DFT results

## (110) rock-salt TaC surface, t_film = 7.9 Å
PBEsol results
DOS near EF (about ±0.2 eV): 0.441 states/eV per atom

## ordered Cd0.25Zn0.75O in P3m1, no. 156, N on the O site (N_O) (site 2 of 4), 1-in-16 replacement
PBE+D3 results
remark: doubtful: it includes the strain energy of another functional's geometry
ΔE_sub: 4.3 eV